DFT results

3C-SiC [F-43m], W on Si's site, neutral, 2 unpaired electrons; PBEsol (remark: from a small supercell, whose images affect the defect strongly; the force constants are rough; sensitive to a small gap between the defect's levels); onsite force constant Φ$_{ii}$ of the tungsten atom along any direction 22.0 eV/Å²